PBE0-D3(BJ) gives the gas-phase reaction LaCp2I → LaCp2 + I an initial-state La-I bond length for the ligand that is lost of 3.041 angstrom, a summed Wiberg-Mayer bond order to the departing ligand of 0.91, a relaxed force constant of the cleaved bond, before cleavage of 95 N/m, a Q_Bader(L), L = leaving ligand, reactant geometry of -0.73 e and an unrelaxed electronic dissociation energy of 423 kJ/mol.

PBE0-D3(BJ) predicts that the gas-phase reaction LaCl2I → LaCl2 + I has an initial-state La-I bond length for the ligand that is lost of 2.970 angstrom, a summed Wiberg-Mayer bond order to the departing ligand of 1.05, a relaxed force constant of the cleaved bond, before cleavage of 112 N/m, a Q_Bader(L), L = leaving ligand, reactant geometry of -0.67 e and an unrelaxed electronic dissociation energy of 405 kJ/mol.